Simulation summary

* rhombohedral ordered Hg$_{0.5}$Zn$_{0.5}$S$_{0.5}$Se$_{0.5}$ (space group R3m, no. 160): PET-MAD-S 1.6 (machine-learned potential) mean atomic volume 24.4 Å³ per atom
* tetragonal AgIn$_{2}$LaZn (space group I$\bar{4}$m2, no. 119): PET-MAD-S 1.6 (machine-learned potential) lowest optical phonon frequency at Γ (imaginary shown as negative) 28.74 1/cm
* rhombohedral Ca$_{2}$O$_{6}$SbY (space group R3, no. 146): SG4 calculated bandgap energy 3.82 eV
* rhombohedral Cd$_{7}$S$_{3}$SeTe$_{3}$ (space group R3m, no. 160): r²SCAN unit-cell edge length a 4.385 Å, c-axis lattice parameter 75.36 Å, density 5.339 g/cm^3, mean nearest-neighbour (NN) spacing 2.641 Å
* rhombohedral ordered Mg$_{0.5}$Hg$_{0.5}$O (space group R$\bar{3}$m, no. 166): r2SCAN+D3(BJ) (remark: doubtful: it includes the strain energy of another functional's geometry) formation enthalpy -1.71 eV atom⁻¹
* orthorhombic Co$_{2}$HfZnZr (space group Imm2, no. 44), +1.5% uniaxial strain along [010]: r²SCAN largest Hf–ligand distance in the first coordination shell 3.365 Å, ⟨ε$_{⊥}$⟩ -0.441 %
* orthorhombic Al$_{2}$AsInP$_{2}$ (space group Imm2, no. 44): PET-OMAD-S (machine-learned potential) mean atomic volume 22.7 Å³ per atom
* trigonal ordered GaP$_{0.5}$As$_{0.25}$Sb$_{0.25}$ (space group P3m1, no. 156), on the lattice of Al4P2AsSb: r²SCAN (remark: without LO-TO splitting) ω$_{max}$(Γ) 358 1/cm